Computed values

bixbyite In2O3 [Ia-3, No. 206], nearest-neighbor O_i–Ti_In pair, charge +2, spin 1/2, on the In site with 6 O at a mean 2.19 Å, about C1 symmetry, nucleus: Ti with 7 O at 1.91 to 2.13 Å, part of the defect, 2.13 Å from the atom with the most spin
functional: DFT-HSE06
remark: transition-metal guests' couplings missed their lab check
smallest-magnitude principal value of the ⁴⁷Ti hyperfine tensor: 0.81 MHz
intermediate-magnitude principal value of the ⁴⁷Ti hyperfine tensor: 0.97 MHz
principal value of A(⁴⁷Ti) with the largest magnitude: 1.66 MHz
core spin-polarisation contribution to the ⁴⁷Ti Fermi contact term: -0.88 MHz